Computed values

Sb5As3Se12 [Pm, No. 6] by SOGGA (remark: doubtful: it includes the strain energy of another functional's geometry) → energy of mixing from Sb2Se3 and As2Se3 in the Pnma structure 11.25 meV/atom